1. half-Heusler HfPtGe: r2SCAN meta-GGA (remark: without LO-TO splitting) top zone-centre optical mode 182 cm-1
2. tetragonal Hf2Pd (I4/mmm), biaxially strained by -0.5% in the (001) plane: DFT (PBEsol) calculated E_g 0.0 eV
3. orthorhombic ZrNb3C4 (Pmmm): WC (remark: doubtful: it includes the strain energy of another functional's geometry) formation energy from the elements -0.7 eV atom⁻¹
4. rhombohedral KNbO3 (R3m), at 6 GPa: r²SCAN+rVV10 electron band mass 0.56 m₀
5. hexagonal LiBaAs (P-6m2), external pressure of 1 GPa: PET-OMAD-S (machine-learned potential) mean κ_lat (T = 300 K) 3.046 W/m-K, in-plane (⊥ c) lattice thermal conductivity at 300 K 2.966 W/m-K, c-axis lattice thermal conductivity at 300 K 3.206 W/m-K, directionally averaged lattice thermal conductivity at 300 K without isotope scattering 3.066 W/m-K
6. Bi (P63/mmc): PET-OMat-S (machine-learned potential) E − E(R-3m) 199.8 meV per atom
7. cubic RbCl (Pm-3m), in the CsCl lattice: DFT (PBE) calculated E_g 4.2 eV; vs experiment: unstrained RbCl (NaCl type, Fm-3m): band gap 8.2 eV
8. orthorhombic SrSi (Cmcm): revTPSS (remark: doubtful) average Fermi velocity 3.631 10⁵ m/s